Simulation summary

According to DFT (PBEsol), the (1 0 0) surface plane of PtPdGe2 (Pmn2_1, no. 31) (9.1 Å thick) has a density of states within about 0.2 eV of the Fermi energy of 0.478 states/eV per atom.